Calculated properties

Within PBEsol on r2SCAN geometries, the point defect La$_\text{Ta}$ in CTa [Fm$\bar{3}$m] (remark: not checked against measurements) is found to have a dissolution energy of La with elemental bulk La and Ta as reference states of 4.25 eV.
Within harmonic transition-state theory on r2SCAN+rVV10//rev-vdW-DF2, the reaction Rh(C2H4)2(acac)* → Rh(C2H4)2* + acac* on Rh(111) precovered with 1.3 acac per nm² (1.57 nm² cell, acac: acetylacetonate) (remark: the same calculation in rev-vdW-DF2 missed its lab check on clean surfaces' barriers; the slab's lower magnetic state isn't used; may be too fast, as any rise to the separated fragments isn't counted) is found to have a log10(k$_{f}$/s⁻¹) at 200 °C of 6.0, a log10(k$_{f}$/s⁻¹) at 300 °C of 7.3 and a log10(k$_{f}$/s⁻¹) at 400 °C of 8.2.
tetragonal (P42/nmc) Hf0.5Zr0.5O2 with Ti on 12.5% of the cation sites (clamped to the polar phase's (111) plane at -2% biaxial strain, in its own lowest orientation, one quasi-random Hf14Zr14Ti4O64 cell) was studied in HSE06 on r2SCAN+rVV10 geometries (remark: not checked against measurements; the tetragonal cell is distorted, and is tetragonal only on average), where its ΔE$_{HOMO}$ relative to the polar Pca2_1 film, aligned at the anions equals -0.12 eV and its conduction-band-minimum shift from the polar Pca21 film's value, anion-aligned equals 0.04 eV.
A Ga atom (bonded to 4 O; 3.62 Å from the defect) at an O vacancy holding one H (charge -1; as H on metal; the missing O was bonded to 1 Ga and 3 Zn; nearest metals Ga at 1.7 Å, Zn at 1.9 Å, Zn at 2.1 Å, Zn at 2.3 Å and Ga at 3.5 Å) in amorphous gallium-zinc oxide (1:2 Ga:Zn) was studied in LAK on r2SCAN geometries (remark: such values missed their lab check; a learned potential made the glass; metals trap two of the electrons, and in HSE06 such forms are almost never as stable as charge +1), where its ⁷¹Ga quadrupole coupling constant (C_Q) equals 14.0 MHz.
the gas-phase dissociative electron attachment e⁻ + BMe2(CH2SiMe3) → BMe(CH2SiMe3)⁻ + CH3 was studied in PBE0-D3(BJ)//ωB97X-D3(BJ) (remark: not checked against measurements), where its thermochemical threshold at 0 K equals 4.32 eV.
Within PBEsol ΔSCF on r2SCAN+rVV10 geometries, a surface O atom (bonded to 2 Hf, and to Hf of the adsorbate; 0.1 Å below the adsorbate-free surface's top heavy atom) beside the adsorbed product of the step O-H* + (O)2HfCl2* → (O)3HfCl* + HCl (earlier: HfCl4 binds at O-H and loses Cl as HCl, then the grafted group loses Cl as HCl to another O-H) on hydroxylated monoclinic HfO2(001), with 7.6 bridging OH per nm² (coverage 0.95 per nm²) (remark: its lab check passed, but had no case like this; the product may have lower forms) is found to have a binding energy E$_{b}$ of the oxygen 1s level with respect to the vacuum level of the surface without adsorbates (calibrated to one measured line) of 535.06 eV and a XPS chemical shift of O 1s from the substrate component of -0.35 eV.
Within RPBE on r2SCAN+rVV10 geometries, an orthorhombic (Pca2_1) ZrO$_{2}$(001) ferroelectric capacitor with Ti-terminated TiN(111) electrodes at zero bias (8 cation planes thick, rock-salt TiN strained to fit the film, abrupt single-domain model, polarization counted from cubic fluorite, with 1/2 N added for each outermost cation at its top interface, polarized away from the top interface) (remark: the same calculation in HSE06 missed its lab check; a band edge is near the Fermi level in r2SCAN+rVV10, so carriers may spill into the film; electrons in the film probably pin an interface's barrier) is found to have a Schottky barrier for electrons Φ$_{Bn}$ (P away from the contact) of 0.82 eV, an electron injection barrier at the electrode to which the polarization points of 0.22 eV, a p-type Schottky barrier with polarisation pointing away from the interface of 3.14 eV and a depth of the valence-band maximum below the electrode Fermi level (P toward the interface) of 3.74 eV.
the Pt(CH$_{3}$)$_{2}$(CO)$_{2}$/N$_{2}$H$_{4}$ thermal ALD process for Pt on Pt(111) (doses: 10 Pa for 2 s then 100 Pa for 10 s, with 5 s purges) was studied in a mean-field microkinetic model on r2SCAN+rVV10//rev-vdW-DF2 (worse than guessing on published processes) (remark: this model missed its lab check; the model has no sink for the precursor's carbon, so any that stays limits growth; self-limited growth, with solid C favoured), where its net Pt growth per cycle at 100 °C equals 4.9 atoms/nm² and its net Pt growth per cycle at 200 °C equals 7.5 atoms/nm².
An O atom (neighbours Ga at 1.87 Å (which has 4 O), Ga at 1.92 Å (4 O), Ga at 1.92 Å (4 O); 2.08 Å from the defect) at an O vacancy (charge +2; the missing O was bonded to 4 Ga; nearest metals Ga at 2.0 Å, Ga at 2.1 Å, Ga at 2.3 Å, Ga at 2.4 Å and Ga at 3.6 Å) in amorphous gallium-zinc oxide (5:1 Ga:Zn) was studied in r2SCAN with a full core hole (remark: such values missed their lab check; a learned potential made the glass), where its change in oxygen K-edge X-ray absorption onset energy from that of the same atom without the defect equals 0.24 eV and its shift of the intensity-weighted mean energy of the O K-edge absorption vs. the same atom with the defect absent equals -0.49 eV.
Within DFT-HSE06, the point defect V$_\text{O}$ in alpha-quartz GeO$_{2}$ (M$_{tot}$ = 1 μ_B at q = +1, M$_{tot}$ = 0 μ_B at q = 0, metastable state at q = +1) (remark: one charge is never the lowest (negative U); such values missed their lab check) is found to have an emission linewidth at 0 K for electron capture by the +1 charge state of 0.59 eV.
Within dielectric-dependent range-separated hybrid r2SCAN, substitutional defect W_Te in an unsupported 2H-MoTe$_{2}$ sheet one monolayer thick is found to have a stable defect charge q (E$_{F}$ = midgap) of 0.00 e, a maximum stable charge state of 1 e and a smallest stable q (signed) of -1 e.
Within r2SCAN+rVV10//rev-vdW-DF2, the reaction Al(CH3CH(CH2)CH3)3Cl* + ZrCpCl2* → Al(CH3CH(CH2)CH3)2Cl* + Zr(CH3CH(CH2)CH3)CpCl2* on Al-terminated D023-ZrAl3(110) (remark: the same calculation in rev-vdW-DF2 missed its lab check) is found to have an energy barrier measured from the isolated adsorbed reactants of 1.55 eV.
The point defect N$_\text{i}$ in CNb [Fm$\bar{3}$m] (N at its preferred site, with 1 C in its coordination shell) was studied in DFT-r2SCAN (remark: rough, from a coarse k-mesh), where its V$_{rel}$ equals 10.9 Å³.
Within DFT-HSE06, V_Ga near the HfO$_{2}$/GaN(0001) interface (0.9 Å into GaN from interface 1, Ga-polarity (0001) face of GaN touching HfO$_{2}$, 3 bonds to N and 1 to O) (remark: one site in one model; a metastable level; the defect moves or rebonds away from this site; includes a wider rearrangement of the stack; not converged with the cell's size; this method missed its lab check) is found to have a thermodynamic charge transition level ε(+3/-2) referenced to the GaN valence band maximum of 1.89 eV, a thermodynamic charge transition level ε(+1/0) referenced to the GaN valence band maximum of 2.60 eV, an E$_{CBM}$(GaN) − ε(+1/0) of 0.61 eV, a Fermi level above the amorphous HfO$_{2}$ VBM at which charge states +1 and 0 have equal formation energy of 3.66 eV and a thermodynamic transition level (+1/0), energy below the conduction band minimum of amorphous HfO$_{2}$ of 1.90 eV.
Within DD-PBE0 on HSE06 geometries, a nearest-neighbor Al$_\text{Hf}$–N$_\text{O}$ pair in HfO$_{4}$Zr [Pc] (polar orthorhombic phase, Hf and Zr in alternate (001) planes, charge -1, spin 1/2, on the O site with 2 Hf and 1 Zr at a mean 2.11 Å, about C1 symmetry, nucleus: O with 2 Zr at 2.04 to 2.14 Å and 1 Hf at 2.13 Å, 2.89 Å from the atom with the most spin) (remark: this charge is never the stable one) is found to have a ¹⁷O isotropic hyperfine coupling constant of -7.61 MHz, a uniaxial hyperfine constant b of the oxygen-17 nucleus (A∥ = a + 2b) of -3.34 MHz, an oxygen-17 quadrupole coupling constant (QCC) of 1.74 MHz and a spin density integrated over the atom's Voronoi cell of 0.019 electrons.
Within PBEsol on r2SCAN geometries, the point defect Os$_\text{Zr}$ in Si$_{2}$Zr [Cmcm] (remark: not checked against measurements) is found to have a dissolution energy of Os with elemental bulk Os and Zr as reference states of 3.50 eV.